Simulation summary

SevenNet-0+D3(BJ) (machine-learned potential) run on Ga4P2AsSb (space group Pmm2), biaxial ε_∥ = -1%, (100) plane finished: atomic volume = 22.2 Å³ per atom